Calculations on a pair of neutral H and Ne atoms in vacuum (lowest electronic state obtained, classical binary collision, repulsive part of the potential only, energy in the centre-of-mass frame) with scalar-relativistic CCSD(T) (remark: not checked against measurements) yield a transport cross section at 100 eV of 0.406 Å², a transport cross section at 300 eV of 0.170 Å² and a transport cross section at 1000 eV of 0.0476 Å².
With PBEsol, we obtain for Cl solute at the (10-11)[1-210] STGB in hcp Ru (areal solute density 1.52 atoms/nm²) (remark: the same calculation in r2SCAN missed its lab check) a segregation energy at the most stable site, relative to the most stable site in bulk Ru (negative = bound) of -0.71 eV.
Calculations on SiH2SiH2 adsorbed on the Ni/Si-terminated NiSi(111) surface with optB88-vdW//rev-vdW-DF2 (remark: the same calculation in rev-vdW-DF2 missed its lab check) yield a reaction energy of formation from gaseous SiH4 and gaseous H2 of -1.18 eV.
Calculations on the band of the antisymmetric Al-O stretch of O bonded to three Al and Hf (mixed with the skeletal bend at Al bonded to six O; one mode per cell) at the reacting site after the step HfCl4 → HfCl3* + Cl* on pristine α-Al2O3(0001) (cell area 1.4 nm²) with r2SCAN+rVV10 (remark: the product may have lower forms) yield a bond length averaged over the stretching bonds of 1.789 Å, a longitudinal interatomic force constant (Cartesian IFC) of the bond of 11.9 eV/Å² and a fraction of the band's vibrational character from the assigned motion of 31 %.